r²SCAN gives Sc3Se2Te2 in C2/m, #12 a heat of formation of -1.67 eV/atom.
r²SCAN predicts that the (013) surface of ScPtSi2 in Pnma has a work function of 4.54 eV.
r²SCAN predicts that CY3 in Immm, #71 has a bulk elastic modulus of 57 GPa.
r²SCAN gives Nd3Pd5Sn5 in C2/m a density ρ of 9.13 g/cm^3, a formation energy with respect to competing phases of 11 meV atom⁻¹ and an electronic DOS g(E_F) of 0.39 per eV per atom.
r²SCAN gives La3RuTl in P63/m, #176 a density ρ of 7.90 g/cm^3, a formation energy with respect to competing phases of -46 meV atom⁻¹, a cohesive energy of 4.50 eV/atom and an electronic DOS g(E_F) of 0.37 per eV per atom.
r²SCAN+rVV10 predicts that AlLa2Zn5 in Amm2, #38 has a magnetic moment of 0.00 μ_B/atom.
r²SCAN predicts that Sc3Pt2In3 in P-62m has a density ρ of 8.92 g/cm^3, a formation energy with respect to competing phases of -31 meV atom⁻¹, a cohesive energy of 4.79 eV/atom and an electronic DOS g(E_F) of 0.56 per eV per atom.
r²SCAN gives N8TcTi15 in Imm2, #44 a density ρ of 5.27 g/cm^3, a cohesive energy of 6.18 eV/atom and an electronic DOS g(E_F) of 0.518 per eV per atom.